Computed values

P substituting for Si at the Σ5 (310)[001] symmetric tilt grain boundary in fluorite NiSi2 (substituting for Si 0.9 Å from the boundary plane, one solute atom per 0.92 nm²) was studied in r2SCAN meta-GGA (remark: not checked against measurements), where its segregation energy from substitutional solution in the NiSi₂ bulk (negative when the solute is bound) equals -0.51 eV.